HfRu3C (space group Pm-3m, cubic), neutral Hf on the Ru site, 40-site supercell
functional: PBEsol
density of states N(E) averaged over approximately E_F ± 0.4 eV: 0.375 states/eV per atom

HfMn (space group Fd-3m, cubic), Ti replacing Hf, substituted fraction x = 1/12
functional: r2SCAN
remark: doubtful: the cells may be in different spin or electronic states, so their differences needn't come from the stated change
density of states N(E) averaged over approximately E_F ± 0.4 eV: 0.860 states/eV per atom
total magnetic moment per cell: 4.351 μB

Sr2InSn (space group Fm-3m, cubic), neutral missing Sn atom, 32-site supercell
functional: HSE12s
density of states N(E) averaged over approximately E_F ± 0.4 eV: 0.546 states/eV per atom

CuGa2Te4 (space group P-42m, tetragonal), neutral missing Te atom, 28-site supercell
functional: LDA
density of states N(E) averaged over approximately E_F ± 0.4 eV: 0.379 states/eV per atom